DFT results

compound, system, functional, remark, "Al 2p3/2 core ionization energy (relative to the vacuum level of the surface with no adsorbate, calibrated using one experimental peak) [eV]"
bare alpha-Al2O3 (0001), "surface Al atom (bonded to 3 O, and to C of the adsorbate; 0.4 Å above the adsorbate-free surface's top heavy atom) beside intact adsorbed hexafluorobutadiene, adsorbed at a surface density of 0.73 × 10¹⁴ per cm²", r2SCAN ΔSCF on r2SCAN+rVV10 geometries, "its lab check passed, but had no case like this; its calibration, in a metal, may not carry over", 77.63